First-principles data

Compound  Symmetry  Case  Method  Magnetic moment per atom [μB/atom]
vanadium monotelluride  Cmcm, #63  +2.4% uniaxial strain along [100]  LDA  0.00
CsK2MnS4  I-42m  -  r²SCAN  0.25